formula, case, functional, remark, smallest bond length d(Hf–O) [angstrom], maximum Hf–O bond length [angstrom], d_min(Hf_surf–O_ads) [angstrom], longest Hf–O(ads) bond length [angstrom]
aminated m-HfO2(001) with 3.8 bridging NH2/nm² and 3.8 bridging OH/nm², "surface Hf atom (bonded to 5 O, and to 2 O of the adsorbate; 1.3 Å below the adsorbate-free surface's top heavy atom) beside reacted CO2 (turned into CH2NO2 (with NH2 from the slab, on Hf)), areal coverage of 0.95 per square nanometer", r2SCAN+rVV10, "the surface is metastable, as it has a lower form; other products may be lower", 1.99, 2.21, 2.20, 2.42